Computed values

vdW-DF2 run on P2Se [P21/m], silicon-for-phosphorus substitution (Si_P) (next to 3 P), substitution level 1/16 finished: theoretical energy of the lowest unoccupied state relative to the highest occupied state = 0.000 eV
GGA-PBEsol run on Ca3Ag8 [Im-3m], Pd substituting for Ag (6-fold site), 1 in 32 finished: theoretical energy of the lowest unoccupied state relative to the highest occupied state = 0.000 eV
DFT-LDA run on Ga3In5Sb8 [P1] finished: theoretical energy of the lowest unoccupied state relative to the highest occupied state = 0.000 eV
r2SCAN meta-GGA run on SnFeAg2S4 [Fmm2], bismuth-for-tin substitution (Bi_Sn), substitution level 1/4 finished: theoretical energy of the lowest unoccupied state relative to the highest occupied state = 0.000 eV
HSE06 hybrid DFT run on Zn5HgS3Te3 [P3m1], aluminum-for-zinc substitution (Al_Zn) (site 1 of 5), substitution level 1/15 finished: theoretical energy of the lowest unoccupied state relative to the highest occupied state = 0.000 eV
optB88-vdW run on Pt4S3Se4Te [Cm], neutral antisite selenium on the sulfur sublattice (Se_S) (site 1 of 3), 24-atom host supercell finished: theoretical energy of the lowest unoccupied state relative to the highest occupied state = 0.000 eV
DD-r2SCANH run on Na2AcYS4 [P2/m], P substituting for S (next to 2 Ac, 3 Na and 1 Y), 1 in 16 finished: theoretical energy of the lowest unoccupied state relative to the highest occupied state = 1.795 eV, cell spin magnetic moment = 1 μB
GGA-PBEsol run on antiperovskite Ba3SnO [Pm-3m], Si substituting for Sn, 1 in 7 finished: theoretical energy of the lowest unoccupied state relative to the highest occupied state = 0.000 eV
HSE06 hybrid DFT run on NbTaP2 [Pc] finished: theoretical energy of the lowest unoccupied state relative to the highest occupied state = 0.000 eV
PBE0 run on ZrS2 (zirconium disulfide) [P63mc], arsenic-for-sulfur substitution (As_S) (site 1 of 2), substitution level 1/16 finished: theoretical energy of the lowest unoccupied state relative to the highest occupied state = 0.000 eV
PBEsol+D3(BJ) run on In2SrBa2As4 [P-1], antimony-for-arsenic substitution (Sb_As) (3-fold site), substitution level 1/16 finished: theoretical energy of the lowest unoccupied state relative to the highest occupied state = 0.160 eV
r2SCAN+D3(BJ) run on Cd4Hg2Se5Te [P3m1], In substituting for Cd (site 4 of 4), 1 in 16 finished: theoretical energy of the lowest unoccupied state relative to the highest occupied state = 0.000 eV
GGA-PBEsol run on sphalerite (zinc sulphide), rhenium-for-zinc substitution (Re_Zn), dopant: Re, 25% (remark: doubtful: the moment doesn't fit the electron count, so bands are partly filled on this k-mesh) finished: theoretical energy of the lowest unoccupied state relative to the highest occupied state = 0.000 eV
DD-RSH-CAM run on Ba2WMoO8 [I-4], N substituting for O (next to 1 W), 1 in 16 finished: theoretical energy of the lowest unoccupied state relative to the highest occupied state = 4.119 eV, cell spin magnetic moment = 1 μB, max. atomic spin moment m_s = 0.664 μB
AM05 run on Nb3TaN4 [Amm2] finished: theoretical energy of the lowest unoccupied state relative to the highest occupied state = 0.000 eV
WC run on minium (lead(II,IV) oxide), cadmium-for-lead substitution (Cd_Pb) (6-fold site), substitution level 1/12 finished: theoretical energy of the lowest unoccupied state relative to the highest occupied state = 0.000 eV